Compound; Space group; Theory; Density of states within about 0.4 eV of the Fermi level [states/eV per atom]
Sc4As3Te; P63/mmc; r2SCAN meta-GGA; 0.318
LuCuAl; P31m; r2SCAN meta-GGA; 0.461